Simulation summary

crystal  symmetry  system  theory  remark  result
trigonal Cu1 Pd1 Sn2  P3̄m1, #164  (112̄0)-oriented surface, 8.2 Å thick film  MACE-MPA-0 (machine-learned potential)  -  surface energy 0.76 J/m²
tetragonal Ni6 Sb1 Si1  P4/mmm, #123  Cu-on-Si substitution (Cu_Si), site fraction 1/4  DFT (r2SCAN)  -  substitution energy 1.71 eV
tetragonal O9 Ru1 Sr3 Zr2  P4/mmm, #123  Y-on-Sr substitution (Y_Sr) (site 1 of 2), site fraction 1/6  DFT (PBEsol)  -  density of states within about 0.4 eV of the Fermi level 0.181 states/eV per atom; spin polarisation near the Fermi level -26.76 %; largest spin moment on one atom 0.939 μB
cubic Ni2 O7 Sc2  Fd3̄m, #227  -  hybrid DFT (HSE06)  -  calculated widest gap near the Fermi level 2.070 eV; calculated gap between filled and empty levels 2.070 eV
tetragonal C2 N1 Ti6  P4₂/mnm, #136  -  DFT (PBEsol)  -  bulk modulus 204 GPa
BaIr2BAs  I4mm  (100) surface, 9.9 Å film  PET-OMAD-S (machine-learned potential)  -  surface energy 1.31 J/m²
rhombohedral Mg2 Pd4 Y1 Zn1  R3̄m, #166  neutral missing Zn atom (v_Zn), 32-atom supercell  DFT (r2SCAN)  -  density of states within about 0.4 eV of the Fermi level 0.407 states/eV per atom
tetragonal Ag1 In5 Mg4  P4/mmm, #123  -  r2SCAN+D3(BJ)-ATM  -  density of states within about 0.4 eV of the Fermi level 0.356 states/eV per atom
SrRuNiO6  P312  (11-20) surface, 7.5 Å film  hybrid DFT (HSE06)  doubtful: this k-mesh is coarse for a metal  electron affinity 6.19 eV
triclinic Ba1 Sn2 Te3  P1̄, #2  (010)-oriented surface, 20.9 Å thick film  DFT (r2SCAN)  doubtful: it includes the strain energy of another functional's geometry  surface energy 0.23 J/m²
rhombohedral Ge1 Sc2 Se4  R3m, #160  neutral missing Sc atom (v_Sc) (site 2 of 2), 28-atom supercell  r2SCAN+D3(BJ)  -  mean outward shift of the defect site's first shell of neighbours 0.043 Å; largest shift of a host atom 1.056 Å
tetragonal Co4 Ir1  I4/mmm, #139  (101)-oriented surface, 7.6 Å thick film  DFT-LDA  -  density of states within about 0.2 eV of the Fermi level 1.461 states/eV per atom; spin polarisation near the Fermi level -37.69 %; largest spin moment on one atom 1.823 μB
monoclinic Pd2 Zn7 Zr3  C2/m, #12  W-on-Zr substitution (W_Zr) (15-fold site), site fraction 1/9  DFT (r2SCAN)  -  density of states within about 0.4 eV of the Fermi level 0.703 states/eV per atom
orthorhombic Ge1 I3 Tl1  Pnma, #62  (010)-oriented surface, 8.6 Å thick film  DFT (PBEsol)  -  ionization potential 5.61 eV
tetragonal Al1 Cu3 S4  I4̄2m, #121  -  hybrid DFT (HSE06)  -  density of states within about 0.4 eV of the Fermi level 0.525 states/eV per atom
tetragonal C2 Cu1 Na1  P4/mmm, #123  -  hybrid DFT (HSE06)  -  calculated smallest direct gap 2.305 eV; hole mass (harmonic mean over directions) 1.573 m_e
Fr5AuBr4  Fmmm  S substituting for Br (site 2 of 2), 1 in 12  DFT (PBEsol)  doubtful: it relaxed to a cell whose proportions differ from the given one's by over 8%  net spin moment of the cell 1 μB; largest spin moment on one atom 0.799 μB
orthorhombic S1 Se6 Zn7  Imm2, #44  neutral missing Zn atom (v_Zn) (site 4 of 4), 28-atom supercell  rev-vdW-DF2  doubtful  net spin moment of the cell 0.201 μB; largest spin moment on one atom 0.056 μB
YScCSe  R3m  -  GW (G0W0 from r2SCAN)  -  calculated smallest direct gap 1.139 eV
trigonal Al1 Pd4 Zn1 Zr2  P3̄m1, #164  (101̄0)-oriented surface, 11.1 Å thick film  vdW-DF3-opt2  -  calculated band gap 0.00 eV
orthorhombic Ga2 N1 Ta4  Pbam, #55  (010)-oriented surface, 14.7 Å thick film  hybrid DFT (HSE06)  -  density of states within about 0.2 eV of the Fermi level 0.360 states/eV per atom
CdZrF6  Fm-3m  -  GW (G0W0 from r2SCAN)  -  calculated band gap 9.64 eV
Cu2InAlO4  P2/m  N substituting for O (next to 1 Al, 1 Cu and 2 In), 1 in 16  MACE-MPA-0 (machine-learned potential)  -  substitution energy 3.83 eV
rhombohedral Bi2 Ni1 O6 Pt1  R3, #146  neutral missing O atom (v_O) (3-fold site), 30-atom supercell  hybrid DFT (HSE06)  -  mean outward shift of the defect site's first shell of neighbours -0.045 Å; largest shift of a host atom 0.256 Å
cubic Pd7 Rh1  Fm3̄m, #225  Cu-on-Rh substitution (Cu_Rh), site fraction 1/4  DFT (PBEsol)  -  density of states within about 0.4 eV of the Fermi level 1.653 states/eV per atom; spin polarisation near the Fermi level -3.57 %
Mg2MnGaN4  Pmn21  -  OFR2  -  largest spin moment on one atom 1.695 μB
cubic Al2 Fe1  Fd3̄m, #227  Ga-on-Al substitution (Ga_Al) (14-fold site), site fraction 1/16  DFT (PBEsol)  doubtful  lattice constant a 10.83 Å; mean distance from the doped site to its 14 nearest neighbours 2.800 Å; change in volume per atom 0.306 %
trigonal Cu2 Mg3 Rh1  P3̄m1, #164  (101̄0)-oriented surface, 11.4 Å thick film  BEEF-vdW  doubtful  density of states within about 0.2 eV of the Fermi level 0.383 states/eV per atom
In7GaSe5S3  Pm  sheet, 1 layer  HSE06+D3(BJ)  -  mean electron mass 0.21 electron masses
tetragonal As1 Mn1 O8 Y2  I4̄m2, #119  (100)-oriented surface, 3.5 Å thick film  HISS  -  largest spin moment on one atom 1.691 μB
orthorhombic La4 N4 Ni1 Pd1  Cmmm, #65  -  rSCAN  doubtful: it includes the strain energy of another functional's geometry  energy of formation -1.34 eV per atom
hexagonal C1 Ge3 Lu5  P6₃/mcm, #193  neutral Ge-on-C antisite defect (Ge_C), 36-atom supercell  hybrid DFT (HSE06)  -  density of states within about 0.4 eV of the Fermi level 0.316 states/eV per atom